Formula	Case	Functional	Remark	Solution energy (taking up rock-salt MgO and giving off monoclinic HfO2) [eV per Mg]
a free-standing (001) film of 6 cation layers cut from polar orthorhombic (Pca21) HfO2	polar axis c, 1×2 cell, with 2 × (OH⁻ added on the positive face and H⁺ added on the negative face), doped with 1 Mg for Hf and 1 O vacancy per 52 Å² cell, dopants in the middle layers	LDA on r²SCAN+rVV10 geometries	not checked against measurements; the doped film is only metastable	0.892